PBEsol gives C interstitial in a monoclinic HfO2(010) stack sandwiched between TiN(001) electrodes, with 3.7 more O atoms per nm² (outer atomic plane of the electrode at interface 1, 9.4·10¹³ per square centimeter) (remark: one site in one model; not checked against measurements) a formation energy at the electrode's Fermi level (against graphite) of 1.91 eV. LAK predicts that C substituting for O in a stack of a-HfO2 and a-SiO2 between TiN(001) electrodes, with 1.7 extra O per nm² (10.6 Å from the electrode's outer plane at interface 1 (with the amorphous HfO2) and 1.6 Å from the boundary between the oxides, in the amorphous HfO2, at a site bonded to 3 Hf, 8.6×10¹³ per cm²) (remark: one site in one model; includes a wider rearrangement of the stack; a lone defect's would differ; not checked against measurements) has a formation energy at the electrode's Fermi level (against graphite and O2 molecules) of 5.25 eV.